Calculated properties

| crystal | symmetry | method | volume [Å³ per atom] |
|---|---|---|---|
| AuGeSb | P213 | DFT (PBEsol) | 21.8 |